formula  symmetry  system  functional  remark  result
diamond cubic Si  Fd-3m  S on Si's site next to a vacancy of Si, charge -1, spin 1/2, about Cs symmetry, nucleus: Si with 4 Si at 2.36 Å, 4.09 Å from the atom with the most spin, mean of 2 alike  HSE06 hybrid DFT  sensitive to the k-mesh; the isotropic part lacks core polarization  ²⁹Si isotropic hyperfine coupling constant -16.4 MHz; axial spin-dipolar term b of the ²⁹Si A-tensor (A∥ = a_iso + 2b) -1.94 MHz
SiH₄ on clean Ir(111)  -  coverage 0.98 per nm², reacted: split into SiH (on Ir) and 3 × H (on Ir), 3 Si-H bonds opened  r²SCAN+rVV10 in VASP  this method missed its lab check  adsorption energy of the reacted state relative to the gas-phase molecule (negative if exothermic) -3.63 eV
bare Si₀.₅Ge₀.₅(100) slab whose surface dimers are buckled with p(2×2) periodicity  -  reaction B2H6 → B2H5* + H*, 1.22 nm² of surface per supercell  HSE06-D3(BJ)//r²SCAN+rVV10  not checked against measurements; one random arrangement of the alloy; other bonds change too  energy of the adsorbed products relative to the separated reactants -1.39 eV
half-Heusler MgNiSb  F-43m  -  TASK  not checked against measurements  specific Sharvin conductance, (001) plane 0.699 ×10¹⁵ S/m²; specific Sharvin conductance, (110) plane 0.693 ×10¹⁵ S/m²; specific Sharvin conductance, (111) plane 0.733 ×10¹⁵ S/m²; orientation-averaged ballistic conductance per unit area 0.710 ×10¹⁵ S/m²
pristine Cu(111)  -  reaction [C5H7O2]* + Hf(NMe2)4 → NMe2* + [C5H7O2]Hf(NMe2)3* (Hf(NMe2)4 = tetrakis(dimethylamido)hafnium) at a full inhibitor layer of acetylacetone (enol) (bound by Hacac → C5H7O2* + ½ H2; 2.7 per nm²), 1.48 nm² of surface per supercell  rev-vdW-DF2//r²SCAN+rVV10  not checked against measurements; an unconfirmed saddle  ΔE‡ relative to the separated reactants -0.35 eV
β-Si₃N₄(0001) (6.0 NH₂/nm², 6.0 NH/nm²)  -  reacted MoF6 (split into F5H2MoN (with NH2 from the slab, with no bond to the surface) and F (on Si)), areal coverage of 0.67 per square nanometer  r²SCAN on r²SCAN+rVV10 geometries  other products may be lower  ΔE_vac relative to the adsorbate-free surface 1.42 eV
Cs  P63/mmc  r2SCAN structure  r2SCAN meta-GGA  -  resistivity–mean free path product for transport along a, constant-λ approximation 32.0 ×10⁻¹⁶ Ω m²; resistivity–mean free path product for transport along c, constant-λ approximation 31.7 ×10⁻¹⁶ Ω m²; ρλ (constant λ, from direction-averaged σ) 31.9 ×10⁻¹⁶ Ω m²
HfN  Fm3̄m, No. 225  randomly placed Cl atoms on N sites, 24% of N sites, equivalent to 12.0 per 100 total lattice sites  DFT (PBEsol)  the lattice partly rebuilt itself on relaxing; a cell changed shape, which a film might not allow; not fully relaxed  typical Cl–Cl NN distance 2.95 Å; typical shortest Cl–N distance for each Cl atom 3.09 Å; typical shortest Cl–Hf distance for each Cl atom 2.47 Å; typical N–N NN distance 3.15 Å; typical shortest N–Hf distance for each N atom 2.16 Å; typical Hf–Hf NN distance 2.96 Å
a-InZnO (In:Zn = 1:3)  -  O atom (bonded to 4 Zn; 1.65 Å from the defect) at interstitial H (charge +1; as a hydroxyl; nearest metals Zn at 2.3 Å, Zn at 2.4 Å, Zn at 2.4 Å, Zn at 2.6 Å and Zn at 2.6 Å)  r2SCAN meta-GGA  not checked against measurements; a learned potential made the glass; without the cell's charged background, about 0.2 eV higher per unit of positive charge; with the core hole its sign may differ  ΔE_B(O 1s, initial state) with respect to the pristine-film O average -0.24 eV; initial-state contribution to the O 1s binding energy shift, referenced to the same atom with no defect present 0.12 eV
a-GaZnO (Ga:Zn = 5:1)  -  O atom (neighbours Ga at 1.83 Å (which has 3 O), Ga at 1.89 Å (5 O), Zn at 1.92 Å (4 O); 3.25 Å from the defect) at an O vacancy holding one H (charge 0; as H on metal; the missing O was bonded to 3 Ga; nearest metals Ga at 1.6 Å, Ga at 1.8 Å, Ga at 2.0 Å, Ga at 3.5 Å and Ga at 3.5 Å)  r2SCAN meta-GGA  a learned potential made the glass; the structure isn't a minimum in HSE06; this form is never the stable one in HSE06  l = 0 component of the spin population in the atom's PAW augmentation sphere 0.002 electrons; p-orbital spin population in the atom's PAW sphere 0.051 electrons
bare Ge(100), with buckled dimers (p(2×2))  -  SiH3Cl adsorbed, 1.28 nm² cell  transition-state theory on rev-vdW-DF2//r²SCAN+rVV10  this method missed its lab check on desorption  Arrhenius parameter E_a of molecular desorption at 250 °C 0.28 eV; log10 k_des (k_des in s⁻¹) for desorption of the intact molecule at 150 °C 11.7; log10 k_des (k_des in s⁻¹) for desorption of the intact molecule at 250 °C 12.4; log10 k_des (k_des in s⁻¹) for desorption of the intact molecule at 350 °C 12.8; log10 k_des (k_des in s⁻¹) for desorption of the intact molecule at 450 °C 13.1
gas-phase reaction SiH2(NEt2)2 + H2O → SiH(NEt2)2(OH) + H2  -  -  PBE0-D3(BJ)  -  magnitude of the imaginary frequency at the transition state 1149 cm⁻¹; transition-state O-H bond length (bond being broken) 1.160 Å; transition-state Si-H bond length (bond being broken) 1.755 Å; length of the incipient H-H bond at the saddle point 1.088 Å; internuclear distance of the partially formed Si-O bond in the activated complex 1.887 Å